First-principles data

- W diffusion along the coincidence-site-lattice interface between Cu(111) and β-Si₃N₄(0001), 9:1 surface unit cells, twist angle 0°, in-plane strain in Si₃N₄ of -0.3% and -0.3%: DFT-r2SCAN (remark: this method missed its lab check; an idealized interface; may depend on the cell's width) change in diffusion activation energy from bulk to boundary (direction of lowest activation energy) -0.24 eV, segregation-corrected activation energy difference, Q_gb + E_seg − Q_bulk (easiest direction) -0.84 eV
- gas-phase dissociative ionization e⁻ + Cu(nacnac)(SMe2) → Cu(nacnac)⁺ + Me2S + 2 e⁻, nacnac: N,N'-dimethyl-2,4-pentanediiminato: B2GP-PLYP-D3(BJ)//ωB97X-D3(BJ) (remark: not checked against measurements; spin-contaminated) thermochemical threshold E_th(0 K) 7.90 eV
- chlorine incorporated in place of oxygen in an amorphous Ga-Zn-O network (Ga-to-Zn ratio of 1 to 1), site average: HISS (remark: a learned potential made the glass; not checked against measurements) incorporation energy of ½Cl₂ into the O vacancy (initial charge 0, final charge +1, Fermi energy at the CBM, negative if exothermic) -1.38 eV, incorporation energy of ½Cl₂ into the O vacancy (initial charge +2, final charge +1, Fermi energy at the CBM, negative if exothermic) -3.29 eV
- amorphous multicomponent oxide with In, Ga and Zn cations in a mole ratio of 2:3:1, O atom (bonded to 1 In and 2 Ga; 2.86 Å from the defect) at an O vacancy (charge +2; the missing O was bonded to 2 In and 2 Ga; nearest metals Ga at 2.2 Å, In at 2.4 Å, In at 2.5 Å, Ga at 3.0 Å and Ga at 3.3 Å): HSE06 on r²SCAN geometries (remark: such values missed their lab check; a learned potential made the glass) nuclear quadrupole coupling constant C_Q of ¹⁷O 5.96 MHz
- corundum (Al₂O₃), Hf–Zr complex (Hf_Al–Zr_Al), global-minimum configuration found for each charge state: DD-r²SCAN (remark: the supercell may bias an open shell's anisotropy; not checked against measurements) strain derivative of the defect formation energy, dE_f/dε, for biaxial tension in the (001) plane, q = -1, E_F at the VBM -735 meV/%, strain derivative of the defect formation energy for uniaxial stress along [100] (tensile strain positive), charge state -1, E_F at the VBM, minimum over defect orientations -302 meV/%, formation energy change per unit tensile strain under [100] uniaxial stress, highest value over orientations, q = -1, E_F at the valence band maximum -236 meV/%
- unmodified GaN (101̄0) surface, ordered monolayer of the phosphonic acid C12H27O3P (R-PO(OH)2 → RPO3H* + H*, R = dodecyl, H* on a surface anion), molecular coverage 4.06 nm⁻², 2 per periodic cell: rev-vdW-DF2 (remark: this kind of calculation missed its lab check; such changes were mostly too negative; protons moved, so the layer isn't quite the equation's product) change in work function after coating, taken as the vacuum-level step with band bending neglected 0.51 eV
- HfZrO₄ in Pc, No. 7, F–H complex (F_O–Hᵢ), 1Hf+2Zr-coordinated O site (mean 2.11 Å), net spin polarization 1 μB in the +1 charge state and 0 μB in the 0 charge state, 0 state taken in its metastable configuration: HSE06 + one-dimensional multiphonon theory (remark: one charge is never the lowest (negative U); from an extrapolated curve; other routes probably dominate; such values missed their lab check badly, and real capture can be far faster) direct multiphonon electron capture cross-section at 300 K, charge state +1 2.2e-15 cm², direct multiphonon electron capture cross-section at 150 K, charge state +1 3.6e-16 cm², direct multiphonon electron capture cross-section at 450 K, charge state +1 4.4e-15 cm², electron capture coefficient C_n at 300 K by direct multiphonon capture, initial charge state +1 1.9e-08 cm³/s, E_σ for electron capture near 300 K, initial charge state q = +1 0.05 eV
- α-cristobalite SiO2(101) with 4.9 single silanols per nm², O atom (in CH3O3Zn; bonded to O and Zn; accepting an H bond from O) of the adsorbed product of the step O-ZnMe* + O3 → O-Zn(OOOMe)* (earlier: ZnMe2 binds at O-H and loses Me as CH4), coverage 0.61 per nm²: r²SCAN ΔSCF on r²SCAN+rVV10 geometries (remark: its lab check passed, but had no case like this; the product may have lower forms; less sure, as electrons probably drifted into a level that the hole pulls down) O 1s BE (vs. E_vac of the adsorbate-free surface, one-point calibration to experiment) 537.98 eV, XPS chemical shift of O 1s from the substrate component 0.01 eV, core-hole screening contribution to the O 1s BE shift relative to the substrate signal -0.53 eV